{"formula": "molybdenum titanium telluride (Mo2TiTe6)", "sg": "R-3", "case": "on the lattice of Hf2TiTe6", "xc": "r2SCAN+rVV10", "remark": "without LO-TO splitting", "maximum zone-center phonon frequency (no LO-TO splitting) [cm-1]": 222}
{"formula": "AgCs2CuMg2Se4", "sg": "C2/m", "xc": "LDA", "V/N [Å3/atom]": 27}
{"formula": "AgO5SSc", "sg": "C2/c", "xc": "r2SCAN+D3(BJ)-ATM", "orientationally averaged effective hole mass (harmonic average) [mₑ]": 3.054}
{"formula": "In3SbTe4Zn", "sg": "P1", "xc": "PBEsol", "orientationally averaged effective hole mass (harmonic average) [mₑ]": 0.161}
{"formula": "MnPd2Pb intermetallic", "sg": "Fm-3m", "case": "on the lattice of MnPd2Sn", "xc": "r2SCAN", "total magnetic moment per atom [μB per atom]": 1.1}
{"formula": "magnesium zinc oxide (Mg5Zn2O7)", "sg": "I4/mmm", "xc": "rigid-ion Morse (force field)", "C44 [GPa]": 109.9, "polycrystalline Poisson's ratio ν (Hill average)": 0.251, "polycrystalline longitudinal sound velocity [km s⁻¹]": 8.237, "polycrystalline shear wave velocity [km s⁻¹]": 4.752, "Debye temperature from elastic constants [K]": 744.5}
{"formula": "GePbS6Se2Zr2", "sg": "Cm", "case": "-0.5% biaxial strain in the (100) plane", "xc": "rVV10", "V/N [Å3/atom]": 24}
{"formula": "AsK2Mg2P", "sg": "P4mm", "xc": "PBEsol+D3(BJ)", "remark": "doubtful: it includes the strain energy of another functional's geometry", "heat of formation [eV atom⁻¹]": -0.7}
{"formula": "MgScCu intermetallic", "sg": "Cmcm", "xc": "PBEsol", "K0 [GPa]": 74}
{"formula": "HfTiIr6 intermetallic", "sg": "Fm-3m", "xc": "HSE12s", "polycrystalline longitudinal sound velocity [km s⁻¹]": 5.541, "polycrystalline shear wave velocity [km s⁻¹]": 3.246, "Debye temperature from elastic constants [K]": 438.8}
{"formula": "NiAsS4", "sg": "C2/m", "xc": "MS-PBEl", "electronic density of states near the Fermi level (within about 0.2 eV) [states/eV per atom]": 0.539}
{"formula": "BaRh2Cu3", "sg": "P6/mmm", "xc": "HSE06", "V/N [Å3/atom]": 17}
{"formula": "Ge2STe3", "sg": "Cm", "case": "+0.8% biaxial strain in the (001) plane", "xc": "HISS", "remark": "doubtful: a label or description may not fit the structure that was computed", "calculated E_gap [eV]": 0.9}
{"formula": "Ac2Lu2STe5", "sg": "Cm", "case": "-2.4% biaxial strain in the (010) plane, other dimensions held", "xc": "r2SCAN", "avg. NN distance rNN [Å]": 2.955, "min. Te–1NN distance [Å]": 2.863, "distance from tellurium to the furthest atom in its first coordination sphere [Å]": 3.520}
{"formula": "B5N3P2", "sg": "Cm", "xc": "TPSS", "remark": "doubtful: it includes the strain energy of another functional's geometry", "heat of formation [eV atom⁻¹]": -0.5}
{"formula": "WGe2", "sg": "I4/mmm", "xc": "r2SCAN+SOC", "electronic density of states near the Fermi level (within about 0.2 eV) [states/eV per atom]": 0.216, "Fermi-surface average of vF [10⁵ m/s]": 4.489}